Within PBE0-D3(BJ)//ωB97X-D3(BJ), the gas-phase dissociative electron attachment e⁻ + GeCl2(OMe) → GeCl(OMe)⁻ + Cl (remark: not checked against measurements) is found to have a thermochemical threshold energy at 0 K of 1.10 eV.
Si (Fd-3m) (in shear on (001) along [110], other stresses relaxed) was studied in r²SCAN, where its distance between the Si-Si neighbours that the load stretches most (at 17.5% shear strain) equals 2.461 Å, its distance between the Si-Si neighbours that the load stretches most (at 21% shear strain) equals 2.479 Å, its distance between the Si-Si neighbours that the load stretches most (at 24.5% shear strain) equals 2.499 Å, its distance between the Si-Si neighbours that the load stretches most (at 28% shear strain) equals 2.514 Å, its distance between the Si-Si neighbours that the load stretches most (at 29.8% shear strain) equals 2.520 Å and its distance between the Si-Si neighbours that the load stretches most (at 31.5% shear strain) equals 2.519 Å.
Within RPBE//rev-vdW-DF2, SiH3SiHSiH3 on Si-terminated tetragonal MoSi2(112) with 19.4 preadsorbed Mo atoms per nm² (surface cell area 1.24 nm²) (remark: the same calculation in rev-vdW-DF2 missed its lab check on clean surfaces; the surface itself rearranges; a bond is so stretched that an adsorbate may be little more than its pieces; the layer rearranges into a lower form than its reference; an adsorbed state may be short-lived) is found to have a formation energy (against SiH4(g) and H2(g)) of -3.74 eV and a change in adsorption energy from the clean surface (positive if weaker) of -3.47 eV.
Within harmonic transition-state theory on rev-vdW-DF2, the reaction SiN(CH3)2* → N(CH3)2* + Si* on Si-terminated IrSi(011) (axes b < a < c) (remark: this method missed its lab check on barriers) is found to have a log10 of the forward rate constant in s⁻¹ (200 °C) of 11.1, a log10 of the forward rate constant in s⁻¹ (300 °C) of 11.5, a log10 of the forward rate constant in s⁻¹ (400 °C) of 11.8 and a log10 of the backward rate constant in s⁻¹ (300 °C, per site at unit coverages) of 10.9.
hexagonal close-packed strontium (r2SCAN-relaxed structure) was studied in PBEsol + Boltzmann transport with a constant mean free path (remark: not checked against measurements), where its transverse orbital magnetoresistance Δρ/ρ (averaged over three axes, with field times mean free path at 100 T nm) equals 5.3 %, its transverse orbital magnetoresistance Δρ/ρ (averaged over three axes, with field times mean free path at 1000 T nm) equals 100 %, its longitudinal orbital magnetoresistance Δρ/ρ (averaged over three axes, with field times mean free path at 100 T nm) equals 1.6 % and its longitudinal orbital magnetoresistance Δρ/ρ (averaged over three axes, with field times mean free path at 1000 T nm) equals 30 %.
the reaction IrCl(CO)2* → IrCl(CO)* + CO* on Ir(111) was studied in RPBE//rev-vdW-DF2 (remark: this method puts whole depositions too far uphill), where its reaction energy (each species adsorbed separately) equals -0.35 eV.
Within r²SCAN+rVV10, the reaction Si-N + H2S → Si-SH + H-N of one molecule with one Si-N bond in hydrogenated amorphous SiCN with 39 atomic percent hydrogen (simulated as Si36N22C28H54) (at one 1.75 Å bond picked as typical, with the attacked Si bonded to 1 N and 3 C, and the leaving N to 3 Si at angles of 119° and 143° to the bond, in the product) (remark: the glass is a bond-switching model) is found to have a distance from the attacked Si to the leaving N of 2.78 Å, a distance from the attacked Si to the molecule's S of 2.22 Å, a distance from the molecule's S to the transferred H of 4.28 Å and a distance from the leaving N to the transferred H of 1.01 Å.
Within r²SCAN-D4//ωB97X-D3(BJ), the gas-phase dissociative ionization e⁻ + IrMeF2 → IrMeF + F⁺ + 2 e⁻ (remark: not checked against measurements; a ground state's spin is unsure) is found to have a thermochemical threshold energy at 0 K of 22.31 eV.
An O atom (of a hydroxyl; neighbours In at 2.08 Å (which has 6 O), In at 2.20 Å (5 O); H at 0.971 Å; 0.97 Å from the defect) at interstitial H (charge +1; as a hydroxyl; nearest metals Ga at 2.4 Å, Zn at 2.5 Å, In at 2.5 Å, Zn at 2.7 Å and In at 2.7 Å) in amorphous In-Ga-Zn oxide (In:Ga:Zn = 4:2:3) (1 eV broadening, energy scale calibrated to ZnO's measured peak) was studied in r²SCAN with half a core hole (remark: such values missed their lab check; a learned potential made the glass), where its onset of the O K-edge absorption (where the cross-section reaches 0.25 Mb) equals 533.09 eV, its centroid of the O K-edge absorption (over 528 to 548 eV) equals 539.90 eV, its peak energy of the O K-edge absorption (1st of 2 peaks) equals 535.1 eV and its peak energy of the O K-edge absorption (2nd of 2 peaks) equals 538.7 eV.
One He atom in Al2SiO5 (amorphous) (at one supercell's bottleneck, ringed by 3 Al, 2 Si and 5 O atoms and centred 1.78 Å from the nearest atom of the empty host, with a closest He–O contact of 2.06 Å) was studied in r²SCAN+rVV10 (remark: not checked against measurements; a learned potential made the glass), where its barrier to permeation (highest point of the easiest path through the glass, relative to the free gas) equals 1.07 eV and its zero-point correction to the barrier to permeation equals 0.08 eV.
Within r²SCAN+rVV10, propene adsorbed on α-cristobalite SiO2(101) with 4.9 single silanols per nm² (not dissociated, surface concentration 0.61E14 cm-2) (remark: this method missed its lab check) is found to have an adsorption energy (negative if bound) of -0.45 eV.
The reaction [C4H9S]* + MoO2Cl2 → Cl* + [C4H9S]MoO2Cl at a full inhibitor layer of butanethiol (bound by BuSH + OH* → C4H9S* + H2O; 4.1 per nm²), less one molecule per cell, on amorphous WO3 with 4.1 × 10¹⁴ OH/cm² (model of W native oxide) (A = 1.46 nm², P = 10 Pa) was studied in transition-state theory on r²SCAN+rVV10 (remark: not checked against measurements; from a constrained structure, not a true saddle; in the adsorbed product the ligand only bridges to the surface; one patch of a glass that a learned potential made; other bonds change too; the separated products may be too high; with estimated vibrations), where its log10 of the net rate per site in s⁻¹, ignoring competing reactions (250 °C) equals -2.9, its log10 of the net rate per site in s⁻¹, ignoring competing reactions (400 °C) equals -2.4 and its log10 of the net rate per site in s⁻¹, ignoring competing reactions (550 °C) equals -2.1.